First-principles data

| formula | space group | functional | result |
|---|---|---|---|
| Co2NiInC | P4/mmm | r²SCAN | ρλ figure of merit along the worst transport axis 26.9 ×10⁻¹⁶ Ω m² |
| CuLaSi2 | Cmcm | r²SCAN | real permittivity ε′ at 633 nm -1.6; absorptive part ε_2 of the complex permittivity for 633 nm light 21 |